Crystal	Symmetry	Case	Theory	Result
AgTeSe4	P2/c, no. 13	(110) facet, 11.9 Å thick	WC	density of states within about 0.2 eV of the Fermi energy 0.425 states/eV per atom
Ti3MoPt intermetallic	Cmcm, no. 63	(001) facet, 8.8 Å thick	DFT-r2SCAN	surface energy γ 2.3 J m-2